Simulation summary

| compound | space group | method | remark | top zone-centre optical mode [cm-1] |
|---|---|---|---|---|
| B2AsSb | P-4m2 | PBE+D3(BJ) | without LO-TO splitting | 675 |